Computed values

Q: What does r2SCAN with spin–orbit coupling give for Cu2BaSe2 [I4/mmm, no. 139] (remark: The undoped crystal's own electrons and holes change the coefficient by 10 μV/K or more up to 10¹⁸ per cm³ at 600 K and up to 10¹⁹ at 900 K, and the second set's often at heavier doping and lower temperature too. Those values, of which some even have their sign reversed, hang on the gap, and on giving electrons and holes the same relaxation time. r2SCAN usually makes a gap too narrow. HSE06 gives these bands a gap of 1.16 eV)?
A: The intrinsic carrier density at 300 K is 1e+14 per cm³, the intrinsic carrier density at 600 K is 2.2e+17 per cm³ and the intrinsic carrier density at 900 K is 3.6e+18 per cm³.

Q: What does r2SCAN give for Ge2SeS [R3m] (remark: signs depend on the cell's orientation)?
A: The NLO coefficient d33 is -88.7 pm/V, the NLO coefficient d22 is 32.0 pm/V and the NLO coefficient d31 is -5.84 pm/V.

Task: estimate the r2SCAN+U result for CrMn2CuO6 [P1, no. 1].
Answer: Cu-projected mean phonon frequency 195 cm-1, Mn-projected mean phonon frequency 294 cm-1, Cr-projected mean phonon frequency 322 cm-1 and O-projected mean phonon frequency 448 cm-1

Task: estimate the r2SCAN result for hexagonal lanthanum oxysulfide.
Answer: highest infrared-active longitudinal optical mode frequency 521 cm-1